Simulation summary

crystal	case	method	remark	energy relative to the polar o-phase (Pca2_1) [meV per formula unit]
antipolar orthorhombic (Pbca) HfO2 with La on 12.5% of the cation sites and Nb on 12.5% of the cation sites	stress-free, one quasi-random Hf24La4Nb4O64 cell	HSE06 on r2SCAN+rVV10 geometries	not checked against measurements	2.8